Calculated properties

We ran DFT-PBEsol on Mo2Ni3Ag3 (Pm) (+4.5% shear strain between [010] and [100]) and found that its mean nearest-neighbor separation is 2.511 Å, its shortest Ag–X distance (X in the first shell) is 2.576 Å and its maximum first-shell Ag–neighbour separation r_max is 2.931 Å. When Ga4AsN3 (P-43m) is calculated with DFT-PBE, the V/N is 14.4 A^3/atom. We ran DFT-r2SCAN on Pb3Si5 (C222) and found that its ΔE_f is 0.42 eV per atom. When ZnMg2O3 (P3m1) (-1.6% biaxial strain parallel to (0001)) is calculated with mBJ, the electron effective mass is 0.46 m_e. When ordered Na0.4Li0.6F (I4/mmm) is calculated with LDA (VWN), the calculated minimum direct energy gap is 6.713 eV. We ran DFT (LDA) on rock-salt gallium(II) telluride (Fm-3m) and found that its DOS within ~0.2 eV of E_F is 0.368 states/eV per atom, its ⟨v_F⟩ is 12.20 10⁵ m/s and its total energy with respect to the P63/mmc structure is 61.56 meV per atom. We ran PBE0@PBE on NaCsTe (P4/nmm) (constrained to the CsNaSe lattice) and found that its calculated minimum direct energy gap is 3.961 eV. We ran DFT-PBEsol on Tl2MoO6 (P-31m) and found that its single-crystal elastic constant C13 is 120.9 GPa, its single-crystal elastic constant C33 is 211.9 GPa, its single-crystal elastic constant C44 is 52.71 GPa, its ν_H is 0.346, its longitudinal sound speed in the polycrystalline material is 5.234 km/s and its speed of sound (shear waves, polycrystal) is 2.540 km/s.